trigonal zirconium molybdenum nitride (ZrMoN2) [P-3m1, trigonal], P-3m1 configuration, 8% heteroatomic pairs; MS2 (remark: doubtful: it includes the strain energy of another functional's geometry); formation energy -0.87 eV per atom
orthorhombic intermetallic Ni2FeCo [Pmm2, orthorhombic]; DFT-LDA; density of states within about 0.2 eV of the Fermi level 0.962 states/eV per atom; mean Fermi velocity 2.690 10⁵ m/s; spin polarisation near the Fermi level -62.77 %; largest spin moment on one atom 2.518 μB
rhombohedral cobalt nickel tungsten oxide (CoNi2WO6) [R3, rhombohedral], at a pressure of 6 GPa; GGA-PBE; change in volume -3.477 %
rhombohedral Al2Se2Te [R3m, rhombohedral]; rev-vdW-DF2; volume 23.5 Å³ per atom
rhombohedral gallium(II) telluride [R3m, rhombohedral]; PBE+D3(BJ) (remark: doubtful: the gap is so narrow that the bands may be crossed or inverted); calculated band gap 0.09 eV; vs experiment: GaTe (C2/m): band gap 1.8 eV (0 K)
rhombohedral tricalcium tungstate [R-3, rhombohedral]; r²SCAN; lattice constant a 9.389 Å; lattice constant c 11.00 Å; density 4.745 g/cm³; mean distance to the nearest neighbour 2.046 Å
Mg4SSe2Te [Pm]; GGA-PBE; hole mass (harmonic mean over directions) 0.524 m_e
hexagonal tantalum ruthenium nitride (Ta2RuN3) [P-6, hexagonal]; PET-OMat-S (machine-learned potential); volume 11.5 Å³ per atom
wurtzite MgO [P63mc], +1.8% shear strain between [1-100] and [0001]; DFT-LDA; hole mass (harmonic mean over directions) 1.002 m_e
CaMnS2 [I41/amd]; GGA-PBE; bulk modulus 66 GPa
monoclinic magnesium mercury oxide (Mg3HgO4) [Cm, monoclinic]; MACE-MPA-0 (machine-learned potential) (remark: without LO-TO splitting); highest zone-center phonon 574 cm⁻¹
zinc-blende indium(III) phosphide [F-43m, cubic], under uniaxial strain of +1% in the [111] direction; WC; hole mass (harmonic mean over directions) 0.102 m_e; vs experiment: unstrained InP (F-43m): hole mass 0.56 m_e (300 K)
manganese bismuth sulfide (MnBi2S4), atomically thin sheet; HSE; largest spin moment on one atom 4.479 μB
orthorhombic InSbO2Te2 [Cmmm, orthorhombic]; SCAN; density of states within about 0.2 eV of the Fermi level 0.283 states/eV per atom
trigonal mercury magnesium telluride (Hg2MgTe3) [P3m1, trigonal]; PBE+D3(BJ); formation energy -0.34 eV per atom
tetragonal tin zirconium oxide (SnZrO3) [P4mm, tetragonal]; r²SCAN; hole mass (harmonic mean over directions) 0.544 m_e
HfZrTiSe6 [P3m1]; GGA-PBE; density of states within about 0.2 eV of the Fermi level 0.481 states/eV per atom
antiperovskite InLa3N, -1% (001) biaxial strain; MACE-MPA-0 (machine-learned potential); lowest optical phonon at the zone centre (negative if imaginary) 41.58 cm⁻¹
rhombohedral lithium titanium tungsten fluoride (Li2TiWF12) [R-3m, rhombohedral], +3% (0001) biaxial strain; DFT-LDA (remark: doubtful); electron effective mass 8.36 electron masses
rhombohedral Be2RbBO3F2 [R32, rhombohedral]; GGA-PBEsol (remark: without LO-TO splitting); highest zone-center phonon 1291 cm⁻¹
HfVW [Imma]; DFT-LDA; density of states within about 0.2 eV of the Fermi level 1.073 states/eV per atom
trigonal Y3Si2Br [P-3m1, trigonal]; GGA-PBEsol; formation energy -0.98 eV per atom
corundum-type titanium sesquioxide [R-3c, rhombohedral], +0.5% (10-10) biaxial strain; MACE-MPA-0 (machine-learned potential); energy relative to the unstrained cell 0.335 meV/atom; mean in-plane stress, positive in tension 1.030 GPa
monoclinic GeSn5N8 [Pm, monoclinic]; HSEsol; calculated smallest direct gap 1.247 eV
monoclinic stannic oxide [C2/c, monoclinic]; HSE06@PBE; calculated band gap 2.75 eV; vs experiment: SnO2 (phase not stated): band gap 3.5 eV (approximate value, undoped n-type)
trigonal SnSSe [P3m1, trigonal], P3m1 configuration, 20% heteroatomic pairs; r²SCAN (remark: doubtful: it includes the strain energy of another functional's geometry); formation energy -0.45 eV per atom
monoclinic Nb2TaAsO10 [Pm, monoclinic]; r²SCAN; lattice constant a 3.909 Å; lattice constant b 3.766 Å; lattice constant c 12.64 Å; density 5.369 g/cm³; mean distance to the nearest neighbour 1.828 Å; β of the conventional cell 90.04 °
tetragonal barium calcium tin oxide (BaCaSn2O6) [P4/mmm, tetragonal]; GGA-PBEsol (remark: without LO-TO splitting); highest zone-center phonon 789 cm⁻¹
tetragonal tantalum vanadium sulfide (TaVS5) [I4mm, tetragonal]; PET-MAD-S 1.6 (machine-learned potential); lowest optical phonon at the zone centre (negative if imaginary) -88.43 cm⁻¹
hexagonal indium(III) nitride [P-6m2, hexagonal], starting from the WC-type structure; GGA-PBEsol (remark: doubtful: it includes the strain energy of another functional's geometry); energy relative to the wurtzite structure 537.0 meV/atom
MoSiC2 [P63mc]; PET-OMat-S (machine-learned potential); lowest optical phonon at the zone centre (negative if imaginary) 73.09 cm⁻¹
tetragonal Mn2Ba2OSe2F2 [I4/mmm, tetragonal], spin-unpolarized; GGA-PBEsol; energy relative to the ferromagnetic start 836.8 meV per Mn atom